compound; symmetry; system; theory; remark; result; experiment
stannite-type CuZn2InS4; -; neutral S vacancy (VS), S-rich; r2SCAN; -; formation energy E_f 3.00 eV; -
wurtz-stannite Cu2ZnSiS4; -; -; r2SCAN; -; "shear modulus 38 GPa; Young modulus 101 GPa"; -
monoclinic AgCdAlTe3(5 1 -2) slab; No. 8; -; r²SCAN+rVV10; -; E_surf 0.40 J/m²; -
tetragonal SmSF; No. 129; -; r2SCAN; -; "volumetric mass density 6.47 g/cm³; E_hull (compound itself excluded from the hull) -47 meV atom⁻¹"; density 6.49 g/cm³ (tetragonal PbFCl type, X-ray density)
tetragonal Ga2GeTe; No. 122; Te vacancy (VTe); the study of a defect (r²SCAN+rVV10, against HSE06's band edges); -; ΔEf of the defect at midgap under optimal growth conditions for its formation 2.44 eV; -
rhombohedral AlAsO3; No. 148; -; r2SCAN; -; compression modulus 43 GPa; -
monoclinic Ag2HgSiSe3S(0 0 1) slab; No. 8; -; r²SCAN+rVV10; may be polar; E_surf 0.83 J/m²; -
monoclinic W17O47; No. 10; -; r2SCAN; -; enthalpy of formation -2.31 eV/atom; -
perovskite NaMgF3; No. 62; -; HSE06; -; calculated Eg^dir 9.51 eV; -
monoclinic In2Se5; No. 12; -; r²SCAN+rVV10; -; compression modulus 23 GPa; -
orthorhombic KBaPS4; No. 62; -; HSE06; -; calculated Eg^dir 3.31 eV; -
cubic Cu6CdO8(3 3 1) slab; No. 225; -; r2SCAN; -; E_surf 0.82 J/m²; -